PBEsol run on MnP-type NiSi [Pnma], Mg on Ni's site (remark: not checked against measurements) finished: ΔE_f at a hydrostatic volume change ΔV/V_0 = -1.5% = 168 meV, ΔE_f at a hydrostatic volume change ΔV/V_0 = +1.5% = -167 meV, change in defect formation energy at -2% biaxial strain in the (001) plane = 227 meV, change in defect formation energy at +2% biaxial strain in the (001) plane = -272 meV, change in defect formation energy at -1% strain under uniaxial stress along [100] = 33 meV, change in defect formation energy at +1% strain under uniaxial stress along [100] = -37 meV